Compound	System	Functional	Remark	Result
non-crystalline In–Ga–Zn oxide with [In]:[Ga]:[Zn] = 2:2:1	O atom (bonded to 1 In and 2 Ga at 1.81 to 2.07 Å), quenched sample no. 1, free of defects	r²SCAN	such values missed their lab check; a learned potential made the glass	electric quadrupole coupling constant C_Q of the O-17 nucleus 5.67 MHz; quadrupolar asymmetry parameter ηQ 0.47
amorphous oxide of In and Ga in the atomic ratio 1:2	O atom (of a hydroxyl; neighbours In at 2.13 Å (which has 6 O), In at 2.19 Å (5 O), In at 2.30 Å (6 O); H at 1.000 Å; 1.0 Å from the defect) at interstitial H (charge +1; as a hydroxyl; nearest metals Ga at 2.5 Å, In at 2.6 Å, In at 2.6 Å, In at 2.9 Å and In at 2.9 Å)	HSE06 on r2SCAN geometries	such values missed their lab check; a learned potential made the glass; includes a lasting rearrangement of the glass	electric quadrupole coupling constant C_Q of the O-17 nucleus -4.62 MHz; quadrupolar asymmetry parameter ηQ 0.87
non-crystalline In–Ga–Zn oxide with [In]:[Ga]:[Zn] = 3:2:1	O atom (bonded to 2 Ga and 2 Zn; 2.93 Å from the defect) at interstitial H (charge -1; as a hydroxyl; nearest metals Ga at 2.3 Å, Zn at 2.5 Å, Ga at 2.6 Å, In at 2.8 Å and In at 2.8 Å)	HSE06 on r2SCAN geometries	such values missed their lab check; a learned potential made the glass; metals trap two of the electrons, and in HSE06 such forms are almost never as stable as charge +1; includes a lasting rearrangement of the glass	electric quadrupole coupling constant C_Q of the O-17 nucleus 2.64 MHz
am-InGaZnO4	O atom (bonded to 2 In and 1 Ga; to 2 In, 1 Ga and 1 Zn without the defect; 2.88 Å from the defect) at an O vacancy holding one H (charge +1; as H on metal; the missing O was bonded to 1 In, 2 Ga and 1 Zn; nearest metals Zn at 2.0 Å, Ga at 2.2 Å, In at 2.3 Å, Zn at 3.3 Å and Ga at 3.4 Å)	HSE06 on r2SCAN geometries	such values missed their lab check; a learned potential made the glass; includes a lasting rearrangement of the glass; the sign means little, as η is near 1	electric quadrupole coupling constant C_Q of the O-17 nucleus -2.45 MHz
amorphous oxide of In and Zn in the atomic ratio 2:1	O atom (bonded to 4 In; 3.73 Å from the defect) at interstitial H (charge +1; as a hydroxyl; nearest metals In at 2.4 Å, In at 2.7 Å, In at 2.8 Å, In at 2.9 Å and In at 3.3 Å)	r²SCAN	such values missed their lab check; a learned potential made the glass	electric quadrupole coupling constant C_Q of the O-17 nucleus -2.48 MHz; quadrupolar asymmetry parameter ηQ 0.56
non-crystalline In–Ga–Zn oxide with [In]:[Ga]:[Zn] = 1:3:2	O atom (bonded to 1 Ga and 2 Zn; 1.78 Å from the defect) at interstitial H (charge +1; as a hydroxyl; nearest metals Ga at 2.4 Å, Zn at 2.6 Å, In at 2.6 Å, Ga at 2.7 Å and Zn at 2.9 Å)	HSE06 on r2SCAN geometries	such values missed their lab check; a learned potential made the glass	electric quadrupole coupling constant C_Q of the O-17 nucleus -3.64 MHz
am-In2O3	O atom (bonded to 3 In; 3.88 Å from the defect) at an O vacancy (charge +2; the missing O was bonded to 3 In; nearest metals In at 2.5 Å, In at 2.9 Å, In at 3.2 Å, In at 3.6 Å and In at 3.8 Å)	LAK on r2SCAN geometries	such values missed their lab check; a learned potential made the glass; includes a lasting rearrangement of the glass	electric quadrupole coupling constant C_Q of the O-17 nucleus 3.62 MHz
non-crystalline In–Ga–Zn oxide with [In]:[Ga]:[Zn] = 10:1:1	O atom (bonded to 3 In; to 4 In without the defect; 1.83 Å from the defect) at an O vacancy holding one H (charge -1; as H on metal; the missing O was bonded to 4 In; nearest metals In at 2.2 Å, In at 2.2 Å, In at 2.2 Å, In at 2.3 Å and In at 3.6 Å)	LAK on r2SCAN geometries	such values missed their lab check; a learned potential made the glass; it may ionize in a larger cell; metals trap two of the electrons, and in HSE06 such forms are almost never as stable as charge +1; the sign means little, as η is near 1	electric quadrupole coupling constant C_Q of the O-17 nucleus -2.45 MHz
non-crystalline In–Ga–Zn oxide with [In]:[Ga]:[Zn] = 1:3:6	O atom (bonded to 1 In, 1 Ga and 2 Zn; 3.00 Å from the defect) at an O vacancy holding two H (charge 0; as two H on metals; the missing O was bonded to 1 In, 1 Ga and 2 Zn; nearest metals Ga at 1.8 Å, Zn at 1.8 Å, Zn at 2.5 Å, In at 2.9 Å and Zn at 3.5 Å)	r²SCAN	such values missed their lab check; a learned potential made the glass; includes a lasting rearrangement of the glass	electric quadrupole coupling constant C_Q of the O-17 nucleus 2.46 MHz; quadrupolar asymmetry parameter ηQ 0.58
amorphous oxide of In and Ga in the atomic ratio 1:5	O atom (bonded to 3 Ga; 1.86 Å from the defect) at an O vacancy holding two H (charge +2; as one H on metal and a hydroxyl; the missing O was bonded to 3 Ga; nearest metals Ga at 2.0 Å, Ga at 2.2 Å, Ga at 2.6 Å, Ga at 3.2 Å and Ga at 3.4 Å)	HSE06 on r2SCAN geometries	such values missed their lab check; a learned potential made the glass	electric quadrupole coupling constant C_Q of the O-17 nucleus 3.97 MHz
amorphous oxide of In and Zn in the atomic ratio 1:1	O atom (bonded to 1 In and 2 Zn; 3.50 Å from the defect) at interstitial H (charge -1; as H on metal; nearest metals Zn at 1.7 Å, In at 1.8 Å, In at 3.1 Å, Zn at 3.1 Å and In at 3.3 Å)	r²SCAN	such values missed their lab check; a learned potential made the glass; usually not the lowest form at this charge; includes a lasting rearrangement of the glass	electric quadrupole coupling constant C_Q of the O-17 nucleus 4.28 MHz; quadrupolar asymmetry parameter ηQ 0.80
non-crystalline In–Ga–Zn oxide with [In]:[Ga]:[Zn] = 1:1:4	O atom (of a hydroxyl; neighbours Ga at 1.99 Å (which has 5 O), Zn at 2.01 Å (4 O), Zn at 2.18 Å (5 O); H at 0.979 Å; 0.98 Å from the defect) at interstitial H (charge +1; as a hydroxyl; nearest metals Zn at 2.4 Å, Ga at 2.5 Å, Zn at 2.7 Å, Zn at 2.7 Å and Zn at 2.7 Å)	r²SCAN	such values missed their lab check; a learned potential made the glass; includes a lasting rearrangement of the glass	electric quadrupole coupling constant C_Q of the O-17 nucleus -6.16 MHz; quadrupolar asymmetry parameter ηQ 0.10
amorphous oxide of Ga and Zn in the atomic ratio 1:5	O atom (neighbours Ga at 1.77 Å (which has 3 O), Zn at 1.96 Å (4 O), Zn at 2.02 Å (4 O); 1.86 Å from the defect) at an O vacancy (charge +2; the missing O was bonded to 1 Ga and 2 Zn; nearest metals Zn at 2.0 Å, Ga at 2.0 Å, Zn at 2.5 Å, Zn at 3.2 Å and Ga at 3.2 Å)	LAK on r2SCAN geometries	such values missed their lab check; a learned potential made the glass	electric quadrupole coupling constant C_Q of the O-17 nucleus 4.89 MHz; quadrupolar asymmetry parameter ηQ 0.43
amorphous oxide of Ga and Zn in the atomic ratio 1:2	O atom (bonded to 1 Ga and 2 Zn; 3.36 Å from the defect) at an O vacancy holding one H (charge -1; as H on metal; the missing O was bonded to 4 Zn; nearest metals Zn at 1.6 Å, Zn at 1.8 Å, Zn at 1.9 Å, Zn at 2.1 Å and Zn at 2.9 Å)	r²SCAN	such values missed their lab check; a learned potential made the glass; it may ionize in a larger cell; metals trap two of the electrons, and in HSE06 such forms are almost never as stable as charge +1	electric quadrupole coupling constant C_Q of the O-17 nucleus 4.56 MHz; quadrupolar asymmetry parameter ηQ 0.31
amorphous In-Ga-Zn oxide (In:Ga:Zn = 4:1:1)	O atom (bonded to 4 In; to 3 In and 1 Zn without the defect; 2.50 Å from the defect) at interstitial H (charge -1; as H on metal; nearest metals Zn at 1.7 Å, In at 2.3 Å, In at 2.4 Å, In at 2.5 Å and In at 3.0 Å)	HSE06 on r2SCAN geometries	such values missed their lab check; a learned potential made the glass; usually not the lowest form at this charge; includes a lasting rearrangement of the glass	electric quadrupole coupling constant C_Q of the O-17 nucleus -1.63 MHz
non-crystalline In–Ga–Zn oxide with [In]:[Ga]:[Zn] = 3:1:2	O atom (bonded to 3 In and 1 Ga; 3.66 Å from the defect) at an O vacancy holding two H (charge +2; as one H on metal and a hydroxyl; the missing O was bonded to 1 In, 1 Ga and 2 Zn; nearest metals Zn at 1.7 Å, Ga at 2.0 Å, Zn at 2.1 Å, In at 3.0 Å and Ga at 3.4 Å)	HSE06 on r2SCAN geometries	such values missed their lab check; a learned potential made the glass; includes a lasting rearrangement of the glass	electric quadrupole coupling constant C_Q of the O-17 nucleus -2.62 MHz
non-crystalline In–Ga–Zn oxide with [In]:[Ga]:[Zn] = 5:1:6	O atom (bonded to 3 In and 1 Zn; 3.23 Å from the defect) at interstitial H (charge -1; as a hydroxyl; nearest metals In at 2.6 Å, In at 2.7 Å, In at 2.7 Å, Zn at 2.8 Å and Ga at 2.9 Å)	r²SCAN	such values missed their lab check; a learned potential made the glass; metals trap two of the electrons, and in HSE06 such forms are almost never as stable as charge +1; includes a lasting rearrangement of the glass	electric quadrupole coupling constant C_Q of the O-17 nucleus -2.52 MHz; quadrupolar asymmetry parameter ηQ 0.39
amorphous oxide of Ga and Zn in the atomic ratio 5:1	O atom (bonded to 3 Ga; 3.64 Å from the defect) at interstitial H (charge -1; as H on metal; nearest metals Ga at 1.7 Å, Ga at 2.0 Å, Ga at 2.5 Å, Zn at 2.9 Å and Ga at 3.1 Å)	r²SCAN	such values missed their lab check; a learned potential made the glass; usually not the lowest form at this charge	electric quadrupole coupling constant C_Q of the O-17 nucleus 4.56 MHz; quadrupolar asymmetry parameter ηQ 0.42
amorphous oxide of Ga and Zn in the atomic ratio 2:1	O atom (bonded to 1 Ga and 2 Zn at 1.83 to 1.95 Å), quenched sample no. 2, free of defects	r2SCAN with semicore states	such values missed their lab check; a learned potential made the glass	electric quadrupole coupling constant C_Q of the O-17 nucleus 5.59 MHz
amorphous In-Ga-Zn oxide (In:Ga:Zn = 2:3:1)	O atom (bonded to 1 In and 2 Ga; 3.91 Å from the defect) at interstitial H (charge -1; as H on metal; nearest metals Ga at 1.6 Å, In at 2.2 Å, Ga at 3.0 Å, Zn at 3.0 Å and Ga at 3.3 Å)	r²SCAN	such values missed their lab check; a learned potential made the glass; usually not the lowest form at this charge; includes a lasting rearrangement of the glass	electric quadrupole coupling constant C_Q of the O-17 nucleus 4.82 MHz; quadrupolar asymmetry parameter ηQ 0.73
non-crystalline In–Ga–Zn oxide with [In]:[Ga]:[Zn] = 5:1:3	O atom (bonded to 4 In; 3.62 Å from the defect) at an O vacancy holding one H (charge -1; as H on metal; the missing O was bonded to 3 In and 1 Zn; nearest metals In at 1.7 Å, Zn at 2.1 Å, In at 2.5 Å, In at 2.6 Å and In at 3.4 Å)	r²SCAN	such values missed their lab check; a learned potential made the glass; it may ionize in a larger cell; metals trap two of the electrons, and in HSE06 such forms are almost never as stable as charge +1	electric quadrupole coupling constant C_Q of the O-17 nucleus 1.17 MHz; quadrupolar asymmetry parameter ηQ 0.44
non-crystalline In–Ga–Zn oxide with [In]:[Ga]:[Zn] = 1:1:2	O atom (bonded to 1 In, 1 Ga and 1 Zn; 3.65 Å from the defect) at interstitial H (charge -1; as H on metal; nearest metals In at 1.8 Å, In at 2.0 Å, In at 2.9 Å, Zn at 3.0 Å and Zn at 3.0 Å)	LAK on r2SCAN geometries	such values missed their lab check; a learned potential made the glass; usually not the lowest form at this charge; includes a lasting rearrangement of the glass	electric quadrupole coupling constant C_Q of the O-17 nucleus 4.20 MHz
amorphous In-Ga oxide (In:Ga = 2:1)	O atom (bonded to 4 In at 2.16 to 2.27 Å), defect-free, quenched sample 1	LAK on r2SCAN geometries	such values missed their lab check; a learned potential made the glass	electric quadrupole coupling constant C_Q of the O-17 nucleus 2.99 MHz
non-crystalline In–Ga–Zn oxide with [In]:[Ga]:[Zn] = 2:1:2	O atom (bonded to 2 In, 1 Ga and 1 Zn; 2.35 Å from the defect) at interstitial H (charge -1; as a hydroxyl; nearest metals Zn at 2.5 Å, In at 2.7 Å, Ga at 2.7 Å, Ga at 2.9 Å and Ga at 3.0 Å)	HSE06 on r2SCAN geometries	such values missed their lab check; a learned potential made the glass; it may ionize in a larger cell; metals trap two of the electrons, and in HSE06 such forms are almost never as stable as charge +1; includes a lasting rearrangement of the glass; the sign means little, as η is near 1	electric quadrupole coupling constant C_Q of the O-17 nucleus 2.15 MHz
amorphous In-Ga-Zn oxide (In:Ga:Zn = 2:1:3)	O atom (bonded to 1 In and 3 Zn at 1.95 to 2.27 Å), defect-free, quenched sample 1	HSE06 on r2SCAN geometries	such values missed their lab check; a learned potential made the glass	electric quadrupole coupling constant C_Q of the O-17 nucleus 5.18 MHz
non-crystalline In–Ga–Zn oxide with [In]:[Ga]:[Zn] = 2:1:1	O atom (bonded to 1 Ga and 3 Zn; 2.89 Å from the defect) at an O vacancy (charge +2; the missing O was bonded to 2 Ga and 1 Zn; nearest metals Zn at 2.0 Å, Ga at 2.2 Å, Ga at 2.3 Å, Ga at 2.5 Å and Ga at 3.3 Å)	LAK on r2SCAN geometries	such values missed their lab check; a learned potential made the glass	electric quadrupole coupling constant C_Q of the O-17 nucleus -2.64 MHz
non-crystalline In–Ga–Zn oxide with [In]:[Ga]:[Zn] = 3:1:1	O atom (bonded to 4 In and 1 Ga; to 3 In and 1 Ga without the defect; 3.44 Å from the defect) at interstitial H (charge +1; as a hydroxyl; nearest metals In at 2.5 Å, Zn at 2.6 Å, In at 2.8 Å, In at 2.8 Å and Zn at 2.8 Å)	LAK on r2SCAN geometries	such values missed their lab check; a learned potential made the glass; includes a lasting rearrangement of the glass	electric quadrupole coupling constant C_Q of the O-17 nucleus -2.67 MHz
amorphous oxide of In and Zn in the atomic ratio 5:1	O atom (bonded to 2 In and 2 Zn at 1.89 to 2.28 Å), quenched sample no. 1, free of defects	r2SCAN with semicore states	such values missed their lab check; a learned potential made the glass	electric quadrupole coupling constant C_Q of the O-17 nucleus -2.33 MHz
amorphous Ga2O3	O atom (bonded to 3 Ga; 2.98 Å from the defect) at an O vacancy (charge 0; the missing O was bonded to 4 Ga; nearest metals Ga at 1.5 Å, Ga at 1.8 Å, Ga at 2.3 Å, Ga at 2.3 Å and Ga at 3.4 Å)	LAK on r2SCAN geometries	such values missed their lab check; a learned potential made the glass	electric quadrupole coupling constant C_Q of the O-17 nucleus 5.04 MHz
amorphous In-Ga-Zn oxide (In:Ga:Zn = 1:4:1)	O atom (bonded to 2 Ga and 1 Zn; 2.76 Å from the defect) at an O vacancy (charge +2; the missing O was bonded to 1 In and 2 Ga; nearest metals Ga at 2.4 Å, In at 2.5 Å, Ga at 2.9 Å, Ga at 2.9 Å and Ga at 3.3 Å)	LAK on r2SCAN geometries	such values missed their lab check; a learned potential made the glass; the sign means little, as η is near 1	electric quadrupole coupling constant C_Q of the O-17 nucleus -4.50 MHz